rev-vdW-DF2 predicts that HoSCl (space group Pmmn) (-0.75% uniaxial strain along [001]) has a longest Ho bond length in the first coordination shell of 2.737 angstrom and a mean transverse strain ε$_{trans}$ of 0.079 %.